Na15AuMo8O32 (C2/m), (100) surface | r²SCAN | E_surf 0.62 J m-2
As8Ga9N (P1, #1), (1-11) surface plane | r²SCAN (remark: may be polar) | E_surf 0.85 J m-2
Al2In2Pd7Pt (Pm, #6), (001) surface plane | r2SCAN+rVV10 | E_surf 1.78 J m-2
AgIn23S48Sb8 (Pm, #6), (101) surface plane | r²SCAN | E_surf 0.12 J m-2
Au3Cs2Cu3S4 (P-1, #2), (001) surface plane, alternative slab cut | r2SCAN+rVV10 (remark: may be polar) | E_surf 0.59 J m-2
Ag3GdIr3LiO32S8 (C2, #5), (201) surface plane | r²SCAN | E_surf 0.39 J m-2
AlGaN2 (P3m1, #156), (01-13) surface plane | r2SCAN+rVV10 | E_surf 2.94 J m-2
CrF6Na (R-3, #148), (101) surface plane | r2SCAN+U | E_surf 0.12 J m-2
COTi2 (I41/amd, #141), (100) surface plane | r²SCAN | E_surf 1.53 J m-2
Cu3HfO12Ta3 (P2/c, #13), (001) surface plane | r²SCAN | E_surf 1.15 J m-2
GdHfMgO6Rb3 (C2, #5), (001) surface plane | r²SCAN | E_surf 0.50 J m-2
F27Ti7 (P1, #1), (001) surface plane | r2SCAN+U+rVV10 (remark: may be polar) | E_surf 0.10 J m-2